Simulation summary

Q: What does LAK on r2SCAN geometries give for an O atom (bonded to 3 In and 1 Ga at 1.83 to 2.29 Å) in a-In–Ga–Zn–O with cation ratio In:Ga:Zn = 3:2:1 (defect-free, quenched sample 3) (remark: such values missed their lab check; a learned potential made the glass)?
A: The electric quadrupole coupling constant C_Q of the O-17 nucleus is -3.35 MHz.

Q: What does r2SCAN+rVV10 give for a vacuum-separated ZrO$_2$ ($\bar{1}$11) slab containing 6 cation layers and constructed from the monoclinic structure (space group P21/c) (with 2 H2O taken up on each face, doped with 1 Al for Zr and 1 interstitial H per 44 Å² cell, dopants in the outermost cation layer) (remark: not checked against measurements)?
A: The avg. effective CN of Al is 5.8, the average length of the bonds formed by aluminum is 1.923 Å, the mean QTAIM charge of Al is 2.52 e, the d$_{min}$(Al–H) is 4.01 Å and the avg. bond-vector change (far from dopants) is 0.02 Å.

Task: estimate the r2SCAN molecular dynamics result for one impact of a neutral 15 eV Ar atom on rearranged form of amorphous Si3N4 with F and NH (incident along the normal, aimed at a point 0.1 Å from the highest Si atom, on a line that passes 0.69 Å from F 0.6 Å above the top and 0.10 Å from Si 0.8 Å below the top, slab at 0 K, depths below the host's highest atom, negative above it) (remark: one trajectory, not a mean; a learned potential made the glass).
Answer: slab KE at t = 235.3 fs 4.98 eV and slab KE at t = 316.3 fs 4.32 eV

Q: What does HSE06 hybrid DFT give for a substitutional copper impurity at the yttrium site in cubic yttrium oxide (on the Y site with 6 O neighbours at a mean 2.28 Å, net spin 2 μB at charge 0 and 1 μB at charge -1, in a metastable form at charge 0)?
A: The acceptor ionization energy (0/−) is 1.18 eV and the acceptor level (0/−) below E$_c$ is 4.48 eV.

Task: estimate the optB86b-vdW on r2SCAN geometries result for a substitutional chromium impurity at the aluminum site in ruthenium aluminide (RuAl) (space group Pm$\bar{3}$m, no. 221) (remark: not checked against measurements).
Answer: defect formation energy of dissolved Cr, chemical potentials fixed by bulk Cr and bulk Al 1.18 eV

Q: What does r2SCAN meta-GGA give for pentamolybdenum trisilicide (Mo$_5$Si$_3$) (space group I4/mcm, no. 140) (W5Si3-type structure, in shear on (110) along [1-11], other stresses relaxed)?
A: The τ$_{true}$ at shear strain γ = 1.4% is 1.89 GPa, the τ$_{true}$ at shear strain γ = 3.5% is 4.68 GPa, the τ$_{true}$ at shear strain γ = 7% is 9.03 GPa, the τ$_{true}$ at shear strain γ = 10.5% is 12.8 GPa, the τ$_{true}$ at shear strain γ = 14% is 15.5 GPa and the τ$_{true}$ at shear strain γ = 17.5% is 17.4 GPa.

Q: What does r2SCAN+rVV10//rev-vdW-DF2 give for adsorbed SiH$_3$ on tetragonal MoSi$_2$(112) (Si termination, 6.5 Br/nm² preadsorbed) (1.24 nm² cell) (remark: the same calculation in rev-vdW-DF2 missed its lab check on clean surfaces; the surface itself rearranges; the layer rearranges into a higher form than its reference, and a lower one may exist; the layer has a lower arrangement that the search missed)?
A: The formation energy referenced to gas-phase SiH$_4$ and H$_2$ is -0.11 eV and the ΔE$_{ads}$ relative to the clean surface (positive = weaker adsorption) is 0.75 eV.

Q: What does HISS give for interstitial C near the interface of nitrided SiO2 on 4H-SiC(11-20) (2.3 Å into the 4H-SiC from interface 2, bonded to 1 C + 1 N + 1 Si at charge +2, bonded to 4 Si at charge -1, Fermi level at the VBM of 4H-SiC, against graphite) (remark: one site in one model; the defect moves or rebonds away from this site; not checked against measurements)?
A: The E$_{form}$(q = +1) is 3.02 eV and the E$_{form}$(q = 0) is 4.35 eV.

Q: What does r2SCAN on HSE06 geometries give for a substitutional yttrium impurity at the zirconium site in zirconium silicate (ZrSiO$_4$) (space group I4$_1$/amd, no. 141) (charge 0, spin 1/2, about C1 symmetry, nucleus: Si with 4 O at 1.60 to 1.66 Å, 1.66 Å from the atom with the most spin) (remark: the defect's images may have set the spin's place)?
A: The atomic spin population (Voronoi partitioning) is -0.009 electrons.

Q: What does GGA-PBEsol give for Zn/Ti co-substituted wurtzite AlN with cation-site fractions of 8.33% Zn and 8.33% Ti ((0001) film at -3% biaxial strain, one quasi-random Al40Zn4Ti4N48 cell, uniform polarization reversal through the layered hexagonal structure) (remark: not checked against measurements)?
A: The barrier height for polarization switching is 556.7 meV per formula unit, the energy offset of the reversed-polarization state from the starting state, without dopant migration is 4.0 meV per formula unit and the ferroelectric polarization P$_s$ along c, half of the total reversal 2P_s is 145.4 μC/cm².

Q: What does PBEsol on r2SCAN geometries give for Li migration by the vacancy mechanism in MoN (space group Pnma) (on Mo's site, paired with a vacancy of Mo, axes b < c < a) (remark: not checked against measurements; the perfect host can distort, which makes this less sure; a structure wasn't relaxed in its final electronic state; activation energies built on it missed their lab check)?
A: The activation energy for migration in the [010] direction is 2.74 eV, the upper bound on E$_m$ for in-plane migration in (100) is 2.88 eV, the upper bound on the migration barrier for three-dimensional diffusion is 3.61 eV and the peak energy of the highest impurity–vacancy exchange step, measured from the most strongly bound impurity–vacancy pair is 0.93 eV.

Task: estimate the rev-vdW-DF2 result for the band of the O-H stretch of hydrogen-bonded OH bonded to two Al and Ru (the higher in wavenumber of 2 such; one mode per cell) at the reacting site after the step O-H* + Ru(EtCp)2 → O-Ru(EtCp)* + EtCpH on hydroxylated α-Al$_2$O$_3$(0001) surface with 15.3 bridging OH groups per nm² (1.4 nm² cell) (remark: not checked against measurements; the product may have lower forms).
Answer: out-of-plane IR intensity per cell 8.6 km/mol